With optB88-vdW//r2SCAN+rVV10, we obtain for the reaction MoO2(acac)2 → C10H13MoO6* + H* (by C-H scission, on the surface's metal atoms; MoO2(acac)2 = bis(acetylacetonato)dioxomolybdenum) on bare TiN(100) slab (1.78 nm² surface unit cell) (remark: not checked against measurements) a reaction energy (from the separated reactants to the adsorbed products) of -4.70 eV.
Calculations on trimethylindium adsorbed on a full inhibitor layer of aniline (bound by aniline + OH* → C6H6N* + H2O; 4.2 per nm²) on a-HfO₂ (6.7 OH/nm²) (1.19 nm² surface unit cell) with transition-state theory on ωB97M-V//r2SCAN+rVV10 (remark: not checked against measurements; one patch of a glass that a learned potential made; with estimated vibrations) yield a Arrhenius activation energy of molecular desorption (250 °C) of 0.61 eV, a log10 of the rate constant of molecular desorption in s⁻¹ (150 °C) of 9.0, a log10 of the rate constant of molecular desorption in s⁻¹ (250 °C) of 10.4 and a log10 of the rate constant of molecular desorption in s⁻¹ (350 °C) of 11.4.
Calculations on the reaction MoO2Cl2 → MoO2Cl* + Cl* at a full inhibitor layer of (dimethylamino)trimethylsilane (bound by SiMe3(NMe2) → SiC5H14N* + ½ H2; 2.2 per nm²) on bare (101̄0) face of ruthenium (supercell area 0.92 nm², p_gas = 10 Pa) with transition-state theory on optB88-vdW//r2SCAN+rVV10 (remark: not checked against measurements; its electronic state is in doubt; r2SCAN+rVV10's magnetism here may be an artefact; with estimated vibrations) yield a Arrhenius activation energy of the reaction from the adsorbed state (400 °C) of 0.21 eV, a log10 of the rate constant of the reaction from the adsorbed state in s⁻¹ (400 °C) of 11.7, a log10 of the reverse rate constant in s⁻¹ (400 °C) of 11.0 and a log10 of the forward rate per site in s⁻¹, ignoring the reverse reaction (400 °C) of 4.2.
With r2SCAN+rVV10, we obtain for the reaction C5H7N2* + H2 → IMe + H* at a full inhibitor layer of 1,3-dimethylimidazol-2-ylidene (bound by IMe → C5H7N2* + ½ H2; 3.4 per nm²) on bare (110) face of tungsten (1.48 nm² surface unit cell) (remark: this method missed its lab check on layers' densities and losses; the saddle may be that of another motion) an activation barrier (from the adsorbed state) of 0.36 eV, a transition-state energy (relative to the separated reactants) of 0.31 eV and a largest barrier from a minimum on the path itself of 1.23 eV.
With transition-state theory on optB88-vdW//r2SCAN+rVV10, we obtain for the reaction Ru(tmm)(CO)3 → Ru(tmm)(CO)2* + CO (Ru(tmm)(CO)3 = tricarbonyl(trimethylenemethane)ruthenium) at a full inhibitor layer of (3-aminopropyl)triethoxysilane (bound by APTES + H* → SiC7H18NO2* + C2H6O; 0.7 per nm²) on methyl-functionalized amorphous SiO₂ (model of SiOCH) with 2.8 Si-CH₃/nm² and 1.4 OH/nm² (supercell area 1.45 nm², p_gas = 10 Pa) (remark: not checked against measurements; one patch of a glass that a learned potential made; the slab may have a lower form; with estimated vibrations) a log10 of the rate constant of the reaction from the adsorbed state in s⁻¹ (250 °C) of -4.4.
Calculations on TiI4 adsorbed on a full inhibitor layer of butanethiol (bound by BuSH → C4H9S* + ½ H2; 6.1 per nm²), less one molecule per cell, on bare (111) face of copper (1.48 nm² surface unit cell) with transition-state theory on rev-vdW-DF2//r2SCAN+rVV10 (remark: not checked against measurements; with estimated vibrations) yield a Arrhenius activation energy of molecular desorption (400 °C) of 0.63 eV, a log10 of the rate constant of molecular desorption in s⁻¹ (250 °C) of 11.3 and a log10 of the rate constant of molecular desorption in s⁻¹ (400 °C) of 12.7.